- L10 FePd, spin-polarized, FM: PBEsol lattice constant a 2.664 Å, lattice constant c 3.710 Å, density 10.24 g/cm³, mean distance to the nearest neighbour 2.644 Å; vs measured: FePd (L1_0, P4/mmm): a = 2.73, c = 3.73 Å (small primitive tetragonal cell)
- SnZrSr2O6 (P4/m, #83): PW91 (remark: doubtful: it includes the strain energy of another functional's geometry) formation energy -2.9 eV/atom
- V6AlSiC4 (P-6m2): PET-OMat-S (machine-learned potential) (remark: without LO-TO splitting) highest zone-center phonon frequency 700 cm-1
- ZrSeTe (P6_3mc, #186): PBE+D3(BJ) volume 27 Å³/atom
- TiSSe (P3m1, #156): rev-vdW-DF2 formation energy -1.3 eV/atom
- Nb2ScYO8 (P1, #1), uniaxially strained by -0.5% along [010]: PBE longest distance from Y to its first shell of neighbours 2.376 Å, mean transverse strain 0.128 %
- Ti6Nb2Si7Ge (Pmmm, #47), pressure: 2 GPa: optB88-vdW density of states within about 0.4 eV of the Fermi level 0.608 states/eV per atom
- Cu2PbNP (P4/mmm): PET-OMat-S (machine-learned potential) volume 16 Å³/atom
- ordered Ge0.125Sn0.875 (P-43m, #215): PW91 lowest optical phonon at the zone centre (negative if imaginary) 38.31 cm⁻¹
- Al11W2Ti3 (P4mm, #99), uniaxially strained by -2.4% along [110]: EAM (force field) energy relative to the unstrained cell 3.194 meV/atom, uniaxial stress, positive in tension -2.645 GPa
- VTa3O10 (Pm, #6), at the lattice parameters of Ta3NbO10: LDA mean distance to the nearest neighbour 1.808 Å, mean distance from the V site to its 5 nearest neighbours 1.795 Å
- ordered Cd0.75Hg0.25S (Cmmm, #65): BLYP (remark: doubtful: the gap is so narrow that the bands may be crossed or inverted) theoretical smallest direct gap 0.345 eV